Task: estimate the an estimate of the branch point (r2SCAN+rVV10) result for CaCd2F4Sb2Sr2 in I4/mmm.
Answer: height of the branch point above the valence-band top -0.89 eV

Task: estimate the an estimate of the branch point (r2SCAN+rVV10) result for TeO3 in R32.
Answer: height of the branch point above the valence-band top 3.02 eV

Q: What does an estimate of the branch point (r2SCAN+rVV10) give for InSeS in P21/c?
A: The height of the branch point above the valence-band top is 0.66 eV.

Q: What does an estimate of the branch point (r2SCAN+rVV10) give for As3Cd4F4SbSr4 in P4mm?
A: The height of the branch point above the valence-band top is -0.23 eV.

Q: What does an estimate of the branch point (r2SCAN+rVV10) give for Cd5OS4 in P-4m2?
A: The height of the branch point above the valence-band top is 1.48 eV.

Task: estimate the an estimate of the branch point (r2SCAN+rVV10) result for Tl3Cd8In2Te5F11 in P-4m2.
Answer: height of the branch point above the valence-band top 0.05 eV

Task: estimate the an estimate of the branch point (r2SCAN+rVV10) result for Al2HgMg4Se4Te4 in I-4m2.
Answer: height of the branch point above the valence-band top 0.96 eV